DFT results

Within r²SCAN, Ag$_{2}$MgTe$_{2}$ (No. 164) is found to have a density of 6.51 g/cm³, an energy above competing phases of 45 meV/atom and a cohesive energy of 2.83 eV/atom.
Within r²SCAN+U, NaCo2O4 (P-1, no. 2) is found to have a density of 4.52 g/cm³ and an energy above competing phases of -1 meV/atom.
Within r²SCAN+rVV10, BaGeOS$_{2}$ (No. 19) is found to have a density of 3.95 g/cm³, an energy above competing phases of -1 meV/atom and a cohesive energy of 4.85 eV/atom. Experimentally, it has a density of 3.848 g/cm³ (orthorhombic, calculated from X-ray cell).
TaVW$_{4}$Ga$_{2}$ (No. 115) was studied in r²SCAN, where its density equals 15.03 g/cm³, its cohesive energy equals 6.35 eV/atom and its states at Fermi level equals 0.32 per eV per atom.
Within GGA-PBE, TiNi2ZnSb2 (I-42d) is found to have a density of 7.46 g/cm³, an energy above competing phases of -67 meV/atom, a cohesive energy of 3.97 eV/atom and a states at Fermi level of 0.02 per eV per atom.
Within r²SCAN+rVV10, NaCuSe (P4/nmm) is found to have a density of 4.99 g/cm³, an energy above competing phases of 37 meV/atom and a cohesive energy of 3.37 eV/atom.
Within r²SCAN, La3Sb2Te4 (P21/m) (no spin) is found to have a density of 6.77 g/cm³, a cohesive energy of 4.42 eV/atom and a states at Fermi level of 0.177 per eV per atom.
Within GGA-PBE, KCu$_{2}$VSe$_{4}$ (No. 40) is found to have a density of 4.31 g/cm³, an energy above competing phases of -4 meV/atom and a cohesive energy of 3.68 eV/atom.
Within r²SCAN, lutetium hydroxide (No. 176) is found to have a density of 6.54 g/cm³, an energy above competing phases of 11 meV/atom and a cohesive energy of 4.90 eV/atom.
TlCr$_{3}$O$_{8}$ (No. 12) was studied in r²SCAN, where its density equals 4.34 g/cm³, its energy above competing phases equals 12 meV/atom and its cohesive energy equals 4.80 eV/atom.
LuBi$_{2}$O$_{4}$I (No. 123) was studied in optB86b-vdW, where its density equals 8.99 g/cm³ and its energy above competing phases equals -34 meV/atom.
ordered MnCo$_{2}$Sn$_{0.5}$Ge$_{0.5}$ (No. 166) was studied in r²SCAN, where its density equals 9.04 g/cm³, its energy above competing phases equals 15 meV/atom, its cohesive energy equals 4.25 eV/atom and its states at Fermi level equals 0.34 per eV per atom.
Within r²SCAN, Ta4SbAs3 (Pmm2) is found to have a density of 12.14 g/cm³, an energy above competing phases of 86 meV/atom, a cohesive energy of 5.81 eV/atom and a states at Fermi level of 0.10 per eV per atom.
cotunnite-type calcium fluoride was studied in GGA-PBE, where its density equals 3.34 g/cm³, its energy above competing phases equals 52 meV/atom and its cohesive energy equals 5.28 eV/atom. In experiments on CaF2 (Fm-3m), the cohesive energy is 374 kcal/mol, or 5.41 eV per atom. In experiments on CaF2 (fluorite, Fm-3m), the density is 3.1 g/cm³ (specific gravity of mineral).
La$_{2}$MnFeO$_{6}$ (No. 148) was studied in r²SCAN+U, where its density equals 6.74 g/cm³ and its energy above competing phases equals 44 meV/atom.
RbLaHf$_{2}$O$_{6}$ (No. 38) (spin polarization neglected) was studied in r²SCAN+rVV10, where its density equals 8.08 g/cm³ and its cohesive energy equals 7.15 eV/atom.
Within r²SCAN, Ca$_{3}$Mn$_{3}$SnGe$_{2}$ (No. 189) is found to have a density of 4.58 g/cm³, a cohesive energy of 3.50 eV/atom and a states at Fermi level of 0.064 per eV per atom.
Rb$_{2}$KFeF$_{5}$ (No. 44) was studied in r²SCAN+U, where its density equals 3.55 g/cm³ and its energy above competing phases equals 103 meV/atom.
KYBe4N4 (I4/mcm, no. 140) was studied in r²SCAN+rVV10, where its density equals 3.12 g/cm³, its energy above competing phases equals 59 meV/atom and its cohesive energy equals 5.20 eV/atom.
NaAgO (P42/ncm) was studied in r²SCAN, where its density equals 5.39 g/cm³, its energy above competing phases equals 34 meV/atom and its cohesive energy equals 3.13 eV/atom.
Within r²SCAN+rVV10, CuSe2Cl (I212121) is found to have a density of 4.37 g/cm³, an energy above competing phases of 17 meV/atom and a cohesive energy of 3.07 eV/atom.
AgMnCl$_{3}$ (No. 221) was studied in r²SCAN+U+rVV10, where its density equals 3.82 g/cm³ and its energy above competing phases equals 256 meV/atom.
WCoSi (Cmcm) was studied in r²SCAN+rVV10, where its density equals 12.60 g/cm³, its energy above competing phases equals -40 meV/atom, its cohesive energy equals 6.44 eV/atom and its states at Fermi level equals 0.57 per eV per atom.
Within r²SCAN+rVV10, Li$_{3}$Mn$_{2}$BeP$_{3}$ (No. 44) is found to have a density of 2.83 g/cm³ and a cohesive energy of 3.57 eV/atom.
Cs$_{2}$CuAuBr$_{6}$ (No. 123) was studied in r²SCAN+rVV10, where its density equals 5.32 g/cm³, its energy above competing phases equals 14 meV/atom, its cohesive energy equals 2.91 eV/atom and its states at Fermi level equals 0.07 per eV per atom.
Ta$_{3}$Co$_{3}$B$_{2}$P (No. 189) was studied in r²SCAN, where its density equals 12.39 g/cm³, its energy above competing phases equals 52 meV/atom, its cohesive energy equals 6.60 eV/atom and its states at Fermi level equals 0.40 per eV per atom.
ZrTiAs (I4/mmm) was studied in r²SCAN, where its density equals 6.69 g/cm³, its energy above competing phases equals -85 meV/atom, its cohesive energy equals 5.51 eV/atom and its states at Fermi level equals 0.47 per eV per atom.
Within r²SCAN, SiHS (No. 43) is found to have a density of 1.75 g/cm³, an energy above competing phases of 36 meV/atom and a cohesive energy of 3.68 eV/atom.
K$_{4}$MgCr$_{2}$F$_{11}$ (No. 51) was studied in r²SCAN+U, where its density equals 3.08 g/cm³ and its energy above competing phases equals 35 meV/atom.
Na2Cu4S3 (C2/m) was studied in r²SCAN, where its density equals 4.48 g/cm³, its energy above competing phases equals 16 meV/atom and its cohesive energy equals 3.58 eV/atom. Experiment gives it a density of 4.45 g/cm³ (Ag4K2S3 type, single crystal, directly measured density).
zinc-blende MnSe (F-43m) was studied in r²SCAN, where its density equals 4.46 g/cm³, its energy above competing phases equals -204 meV/atom and its cohesive energy equals 3.82 eV/atom. As measured, MnSe (Fm-3m) has a density of 5.59 g/cm³. As measured, MnSe (α, Fm-3m) has a cohesive energy of 697.9 kJ/mol (0 K, mass spectrometry).
Within r²SCAN, BaCdZn (Imm2) is found to have a density of 6.05 g/cm³, a cohesive energy of 1.80 eV/atom and a states at Fermi level of 0.54 per eV per atom.